Calculations on trigonal MgCdZnS3 [P3m1, No. 156] (+2.4% (0001) biaxial strain, out-of-plane dimension fixed) with PBE yield a conduction-band effective mass of 0.17 m_e.
With LDA, we obtain for orthorhombic Ir5Co3Al8 [Amm2, No. 38] (under biaxial strain of +2% in the (100) plane) an a-axis lattice constant of 2.880 Å, a length of lattice vector b of 5.958 Å, a lattice parameter c of 23.70 Å, a density of 11.06 g cm⁻³, an avg. NN distance r_NN of 2.517 Å and a minimum distance from Co to its nearest neighbors of 2.459 Å.